| formula | case | theory | remark | result |
|---|---|---|---|---|
| gas-phase dissociation GaCl2(dmp) → GaCl(dmp) + Cl | dmp: 3-dimethylaminopropyl | r²SCAN-D4//ωB97X-D3(BJ) | not checked against measurements | bond dissociation energy D_0 4.61 eV |
| pair of neutral La and Hf atoms in vacuum | putative electronic ground state | scalar-relativistic r²SCAN | - | energy of the HOMO with the atoms 0.4 Å apart -2.82 eV; energy of the HOMO with the atoms 0.45 Å apart -4.71 eV; energy of the HOMO with the atoms 0.5 Å apart -4.02 eV; energy of the HOMO with the atoms 0.6 Å apart -3.74 eV; energy of the HOMO with the atoms 0.7 Å apart -2.74 eV; energy of the HOMO with the atoms 0.8 Å apart -3.52 eV |
| CHCCHCHCC_ads on molybdenum (110) | - | r²SCAN+rVV10//rev-vdW-DF2 | the same calculation in rev-vdW-DF2 missed its lab check | formation energy referenced to gas-phase CH4 and H2 4.81 eV |
| gas-phase dissociative electron attachment e⁻ + MeCpH → MeCp + H⁻ | parent molecule: 1-methylcyclopentadiene | ωB97M-V//ωB97X-D3(BJ) | not checked against measurements | thermochemical onset at 0 K 2.61 eV |